Calculated properties

| Formula | Theory | Remark | Result |
|---|---|---|---|
| BaB2Se6 (001) (Cmce) with a Hf5Ge3 (10-10) (P63/mcm) overlayer | r2SCAN+rVV10 | this method failed a lab check: work of separation | work of separation 2.94 J/m² |
| Ge (111) (Fd-3m) with a RaF2 (111) (Fm-3m) overlayer | r2SCAN+rVV10 | - | work of separation 0.543 J/m²; shortest distance across 1.89 Å; interface dipole -1.42 eV |
| Co (0001) (P63/mmc) with a LaZn (110) (Pm-3m) overlayer | r2SCAN+rVV10 | - | work of separation 3.05 J/m²; shortest distance across 2.45 Å; contact potential -1.90 eV |
| Fm-3m TaN(100) on P42/mnm IrO2(110) | r2SCAN+rVV10 | - | work of separation 4.08 J/m²; shortest distance across 1.97 Å; contact potential -2.97 eV |
| BaSnO3 (110) (Pm-3m) with a CuAlS2 (110) (I-42d) overlayer | r2SCAN+rVV10 | - | work of separation 1.43 J/m²; shortest distance across 1.76 Å; interface dipole 1.01 eV |
| HfO2 (101) (P42/nmc) with a CaSnO3 (01-12) (R-3) overlayer | r2SCAN+rVV10 | - | work of separation 1.68 J/m²; shortest distance across 2.01 Å; interface dipole -1.77 eV |
| Si (100) (Fd-3m) with a RbH (100) (Fm-3m) overlayer | r2SCAN+rVV10 | - | work of separation 0.702 J/m²; shortest distance across 1.52 Å; interface dipole -1.72 eV |
| BaSiO3 (001) (P212121) with a W5Si3 (101) (I4/mcm) overlayer | r2SCAN+rVV10 | this method failed a lab check: work of separation | work of separation 1.48 J/m² |